r2SCAN+rVV10 predicts that a surface Zn atom (bonded to 2 O and 2 F, and to F of the adsorbate; 2.7 Å below the adsorbate-free surface's top heavy atom) beside reacted ClF3 (split into ClF2 (on O and Zn) and F (on Zn)) on fluorinated wurtzite-phase ZnO(10$\bar{1}$0) carrying 11.9 F/nm² (coverage 0.75 per nm²) (remark: the surface is metastable, as it has a lower form; other products may be lower) has a shortest Zn-O bond distance of 1.94 Å, a longest Zn-O bond distance of 2.07 Å, an interatomic distance between bonded Zn and F atoms of 1.95 Å and a distance from surface Zn to the bonded F atom of the adsorbate of 2.11 Å.